DFT results

Formula, Space group, Method, Mean distance from Hf to its 16 nearest neighbours [Å]
HfNbCoSi2, C2/m, r2SCAN, 2.950